Calculated properties

PBE run on Bi2Sb2Te5Se, 2D sheet (remark: doubtful) finished: electron affinity = 4.40 eV
PET-OMAD-S+D3(BJ) (machine-learned potential) run on HfSn2S4Se2 (#8) finished: bulk modulus K = 43 GPa
HSE06 run on Ba2SnTiO6 (P4mm) finished: calculated energy gap = 3.70 eV
revPBE run on BaSrGa3Al (P3m1), Na substituting for Sr, 1 in 4 finished: mean density of states in a window of roughly ±0.4 eV centred on E_F = 0.562 states/eV per atom